Calculations on tetragonal double perovskite Sr2FeNbO6 with r2SCAN+U yield a CBM effective mass of 2.50 mₑ. With r2SCAN+rVV10, we obtain for cubic Ho4Sb3 (I-43d) a bulk modulus B of 76 GPa. With r2SCAN+rVV10, we obtain for trigonal W3MoTe6Se2 (P3m1) a DOS effective mass m_d* of the conduction band of 0.94 mₑ, a N_C (300 K) of 2.3e+19 per cm³, an energy offset of the second conduction band from the first of 0.72 eV, an effective mass (holes) of 0.77 mₑ, a hole DOS effective mass of 1.2 mₑ and an effective density of states in the valence band at 300 K of 3.4e+19 per cm³. Calculations on C9H9NO5S (P-1) with r2SCAN+rVV10 yield a valence-band separation E_v1 − E_v2 of 0.05 eV.